First-principles data

## HfO2 (amorphous, 6.7 surface OH per nm²), N atom (bonded to N, and to Hf of the surface) of intact adsorbed N2O, coverage 0.84 per nm²
r²SCAN ΔSCF on r²SCAN+rVV10 geometries results
remark: its lab check passed, but had no case like this; one small patch, and a learned potential made the glass; less sure, as electrons probably drifted into a level that the hole pulls down
N 1s core-electron binding energy (CEBE) from the adsorbate-free substrate's vacuum level on a scale anchored to one measured line: 406.60 eV

## α-quartz SiO2 (P3221), Au on Si's site, charge -2, spin 1/2, about C1 symmetry, nucleus: O with 1 Si at 1.56 Å and 1 Au at 2.22 Å, 2.22 Å from the atom with the most spin
DD-PBE0 on HSE06 geometries results
¹⁷O A_iso: -90.2 MHz
oxygen-17 anisotropic hyperfine constant b, defined by A∥ = a + 2b: -23.0 MHz
net spin within the atom's Voronoi cell: 0.134 electrons

## amorphous InGaZnO4 of low density (5.53 g/cm³), Zn atom (neighbours O at 1.91, 1.93, 2.07 and 2.08 Å; nearest metal Ga at 2.81 Å; 3.98 Å from the defect) at interstitial H (charge 0; as H on metal; nearest metals Zn at 1.7 Å, In at 2.4 Å, Zn at 2.7 Å, Zn at 3.0 Å and Zn at 3.8 Å)
DFT-r2SCAN results
remark: a learned potential made the glass; the structure isn't a minimum in HSE06; this form is never the stable one in HSE06
site-projected s spin magnetisation (PAW sphere): 0.002 electrons
np↑ − np↓ within the atomic PAW sphere: 0.003 electrons
l = 2 spin population in the atom's PAW augmentation sphere: 0.006 electrons

## bare W(110) as against amorphous SiO2 with 4.1 × 10¹⁴ OH/cm², initial uptake of HfCl4 after the inhibitor thiophene (100 Pa; a layer with a one-molecule gap in each cell wherever it stays), precursor at 10 Pa
transition-state theory on rev-vdW-DF2//r²SCAN+rVV10 (no better than guessing on published processes) results
remark: this method missed its lab check on sticking probabilities; first steps on ideal surfaces, not a film's selectivity; one patch of a glass that a learned potential made; the limits are for a further step that takes 1 s or no time; the slab has a lower form; this approach missed its lab check on selectivity; uptake on W(110) may be too high
minimum log10 ratio of the uptake rate on W(110) to that on SiO2 at 350 °C: -2.5
upper limit of log10 of the uptake rate on W(110) over that on SiO2 at 350 °C: 1.0

## a-Ga2O3, O atom (bonded to 3 Ga at 1.82 to 1.95 Å), defect-free, quenched sample 3
LAK on r²SCAN geometries results
remark: such values missed their lab check; a learned potential made the glass
oxygen-17 quadrupolar coupling C_Q: 3.16 MHz

## gas-phase reaction BMe2Br → BMe2 + Br
a collision-limit estimate on ωB97M(2)//PBE0-D3(BJ) results
remark: not checked against measurements
log10 k∞ (s⁻¹), upper bound, 200 °C: -32.4
log10 k∞ (s⁻¹), upper bound, 300 °C: -23.8
log10 k∞ (s⁻¹), upper bound, 400 °C: -17.7

## gas-phase reaction SnOF2⁻ → SnF2 + O⁻
ωB97M-V//ωB97X-D3(BJ) results
remark: not checked against measurements
dissociation energy D_0: 3.44 eV

## unsupported 6-cation-layer slab model of the (100) surface of cubic fluorite CeO2 (Fm-3m), with 1 H2O taken up on each face per 29 Å² cell
HSE06 on r²SCAN+rVV10 geometries results
remark: this method missed its lab check; sensitive to the arrangement of H; the k-mesh can miss a band edge
ionisation energy from the bulk band edge (mean of both faces): 7.41 eV

## 4H-SiC, N_i-As_Si associate, 4H polytype, charge 0, on the Si site with 4 C at 1.89 to 1.90 Å, atom: C with 1 N at 1.42 Å, 2 Si at 1.85 to 1.86 Å and 1 As at 1.88 Å, 1.4 Å from the defect
r²SCAN ΔSCF results
remark: such values missed their lab check
ΔEB(C 1s) relative to the same site in the perfect lattice: 0.83 eV
C 1s core-level shift with respect to the site-averaged pristine bulk value: 0.86 eV
initial-state C 1s binding-energy shift with respect to the corresponding site in the pristine crystal: 0.83 eV
final-state contribution to the C 1s core-level shift relative to the same site in the perfect crystal: 0.00 eV

## B20 PdAl
DFT-r2SCAN results
remark: not checked against measurements
fraction of the total Fermi surface area in closed hole pockets: 66 %
closed electron pockets, proportion of FS area: 35 %

## gaseous AlCl(NMe2), name: chloro(dimethylamido)aluminium
ωB97X-D3(BJ) results
zero-point energy: 2.297 eV

## Si(111):H (1 H per topmost Si), ordered monolayer of the alkyne C20H38 (Si-H* + R-C≡CH → Si-CH=CHR*, R = octadecyl), 3.91 molecules per nm², 2 per cell
r²SCAN+rVV10 on rev-vdW-DF2 geometries results
remark: this kind of calculation missed its lab check; such changes were mostly too negative
WF shift vs. uncoated substrate (flat-band vacuum-level step): -1.00 eV

## AlBr3 adsorbed on bare Cu(111), coverage 1.14 per nm², intact
r²SCAN+rVV10 results
adsorbate charge state from Bader charge analysis (net charge, electron gain negative): -0.08 e
work function shift upon adsorption: 0.28 eV

## (Al, Ta) co-doped rutile TiO2 with 1 Al and 1 Ta on Ti sites in 8 formula units, lowest arrangement found, (110) film at -2% biaxial strain, space group Cm, the ideal rutile cell's axes a ≤ b
r²SCAN+rVV10 results
remark: not checked against measurements; for one orientation of the dopants; undoped rutile TiO2 comes out much too soft; includes local shifts around the defects
mean Ti polar displacement along the a axis: 0.024 angstrom
mean polar displacement Δ_Ti along b: 0.024 angstrom
mean Ti polar displacement along the c axis: 0.024 angstrom

## SiF2I on Si-terminated Mo5Si3(110)
r²SCAN+rVV10//rev-vdW-DF2 results
remark: the same calculation in rev-vdW-DF2 missed its lab check
reaction energy of formation from gaseous HF, SiH4, HI and H2: -4.45 eV

## tetragonal (P42/nmc) HfO2 with La on 3.12% of the cation sites, Sc on 3.12% of the cation sites and compensating vacancies on 1.56% of the O sites, stress-free, one quasi-random Hf30LaScO63 cell
HSE06 on r²SCAN+rVV10 geometries results
remark: the same calculation in r2SCAN+rVV10 missed its lab check; the tetragonal cell is distorted, and is tetragonal only on average
ΔE relative to the polar Pca2_1 phase: 28.1 meV per formula unit